DFT results

When Cd8 Mg3 Pd2 Pt2 Zn1 [Fmm2] is calculated with PET-OMAD-S (machine-learned potential), the bulk elastic modulus is 98 GPa.
When wurtzite aluminum arsenide is calculated with PET-OMat-S (machine-learned potential), the bulk elastic modulus is 67 GPa. Measurements on AlAs (zincblende, F-43m) find a bulk modulus of 77 GPa.
When ScAlO3 [R32] is calculated with GGA-PBEsol, the bulk elastic modulus is 211 GPa. When ScAlO3 (GdFeO3-type perovskite, Pnma) is measured, the bulk modulus is 218 GPa (isothermal, from high-pressure compression).
We ran MACE-MPA-0 (machine-learned potential) on SrPbTi2O6 [Fm-3m] and found that its bulk elastic modulus is 174 GPa.
We ran MACE-MPA-0 (machine-learned potential) on Ba2 O6 Ru1 Zr1 [Fm$\bar{3}$m] and found that its bulk elastic modulus is 162 GPa.
When Al3 N1 P1 Sb1 [Cm] is calculated with MACE-MPA-0 (machine-learned potential) (remark: doubtful: it relaxed to a cell whose proportions differ from the given one's by over 8%), the bulk elastic modulus is 82 GPa.
When Sb6STe8 [C2/m] is calculated with PET-OMat-S+D3(BJ) (machine-learned potential), the bulk elastic modulus is 26 GPa.
We ran PBE+D4 on zinc-blende InSb [F-43m] and found that its bulk elastic modulus is 42 GPa. Experimentally, it has a bulk modulus of 47 GPa (zincblende).
We ran MACE-MPA-0 (machine-learned potential) on Ba6SiGeO10 [I-42m] and found that its bulk elastic modulus is 74 GPa.
When cubic barium titanate [Pm$\bar{3}$m] is calculated with rigid-ion Morse (force field), the bulk elastic modulus is 163 GPa. In the lab, it shows a bulk modulus of 200 GPa (cubic perovskite).
We ran MACE-MPA-0 (machine-learned potential) on Co1 Nb2 Ru3 Ti2 [Fmmm] and found that its bulk elastic modulus is 203 GPa.
When B4PN3 [Cm] is calculated with LDA, the bulk elastic modulus is 297 GPa.
When Br1 Cl5 K6 [C2/m] is calculated with PET-OMat-S (machine-learned potential), the bulk elastic modulus is 15 GPa.
We ran GGA-PBE on C1 N1 Ta1 W1 [Pmm2] and found that its bulk elastic modulus is 352 GPa.
When GaScIn2O6 [R3] is calculated with MACE-MPA-0 (machine-learned potential), the bulk elastic modulus is 159 GPa.
When Ga4AlBi5 [Imm2] is calculated with PET-OMat-S (machine-learned potential), the bulk elastic modulus is 36 GPa.
When Al1 B3 Ga2 N6 [Cm] is calculated with GGA-PBEsol, the bulk elastic modulus is 248 GPa.
We ran PBE+D3(BJ) on cubic antiperovskite Ca$_{3}$PbO and found that its bulk elastic modulus is 57 GPa.
When Si2 Sr1 Zn2 [Imm2] is calculated with MACE-MPA-0 (machine-learned potential), the bulk elastic modulus is 57 GPa.
When C4 Si1 Sn3 [P$\bar{4}$3m] is calculated with GGA-PBEsol, the bulk elastic modulus is 154 GPa.
We ran GGA-PBEsol on Ge5C3 [P-43m] and found that its bulk elastic modulus is 137 GPa.
We ran GGA-PBE on Ge1 Li2 O6 W1 [R$\bar{3}$] and found that its bulk elastic modulus is 160 GPa.
When Lu1 Nb1 O8 Sc1 Ta1 [P2] is calculated with SevenNet-0 (machine-learned potential), the bulk elastic modulus is 152 GPa.
We ran MACE-MPA-0 (machine-learned potential) on C3 Mo2 W1 [P$\bar{6}$m2] and found that its bulk elastic modulus is 406 GPa.
We ran GGA-PBE on FeCo3 [Fm-3m] and found that its bulk elastic modulus is 196 GPa.
We ran PET-OMAD-S (machine-learned potential) on As1 Nb1 P1 Ta1 [Cm] and found that its bulk elastic modulus is 177 GPa.
We ran GGA-PBE on KAgIn2Se4 [I-4] and found that its bulk elastic modulus is 29 GPa.
When YSc3Pt4Bi4 [P-43m] is calculated with PET-OMat-S (machine-learned potential), the bulk elastic modulus is 87 GPa.
We ran GGA-PBE on Cd1 Hg1 Mg1 Se4 Zn1 [Pm] and found that its bulk elastic modulus is 47 GPa.
When As1 Ga2 In2 P2 Sb1 [Pm] is calculated with PET-MAD-S 1.6+D3(BJ) (machine-learned potential), the bulk elastic modulus is 63 GPa.
When Hf1 O4 W1 [P2$_{1}$/c] is calculated with PET-OMat-S (machine-learned potential), the bulk elastic modulus is 213 GPa.
We ran PET-OMAD-S (machine-learned potential) on Cd4 S3 Se2 Zn1 [Imm2] and found that its bulk elastic modulus is 58 GPa.